Calculated properties

the Sr-Cu-Sn compound SrCuSn (P6̄m2) was studied in r²SCAN, where its ΔH_f equals -0.45 eV atom⁻¹. Within r²SCAN, barium technetium oxide (Ba₄Tc₃O₁₀) (I4/mmm) is found to have an average partial charge on barium by Bader partitioning of 1.57 e, an average partial charge on technetium by Bader partitioning of 2.07 e and an average partial charge on oxygen by Bader partitioning of -1.25 e.